Computed values

compound & case & functional & remark & result \\
\hline
gas-phase silylation Co(tmeda)Cl2 + Si2H6 → Co(tmeda)(SiH3)Cl + SiH3Cl & tmeda: tetramethylethylenediamine & transition-state theory with Eckart tunneling on ωB97M-V//ωB97X-D3(BJ) & not checked against measurements & base-10 logarithm of the limiting high-pressure rate constant k_∞ in cm³ molecule⁻¹ s⁻¹ at 100 °C -33.8; base-10 logarithm of the limiting high-pressure rate constant k_∞ in cm³ molecule⁻¹ s⁻¹ at 200 °C -30.0; base-10 logarithm of the limiting high-pressure rate constant k_∞ in cm³ molecule⁻¹ s⁻¹ at 300 °C -27.4; base-10 logarithm of the limiting high-pressure rate constant k_∞ in cm³ molecule⁻¹ s⁻¹ at 400 °C -25.6 \\
the gas-phase ligand exchange Mo(N(CH3)2)4 + BH3 → MoH(N(CH3)2)3 + BH2N(CH3)2 & - & transition-state theory with Eckart tunneling on PBE0-D3(BJ)//ωB97X-D3(BJ) & not checked against measurements; in ωB97M-V at 300 °C it's limited by collisions, so only an upper bound; needs a change of spin, so may be far slower; overstated, as the saddle lies below the reactants & common logarithm of the limiting high-pressure second-order rate constant in cm³/(molecule·s) at 100 °C via the singlet pathway -9.2; common logarithm of the limiting high-pressure second-order rate constant in cm³/(molecule·s) at 200 °C via the singlet pathway -9.2; common logarithm of the limiting high-pressure second-order rate constant in cm³/(molecule·s) at 300 °C via the singlet pathway -9.1; common logarithm of the limiting high-pressure second-order rate constant in cm³/(molecule·s) at 400 °C via the singlet pathway -9.1 \\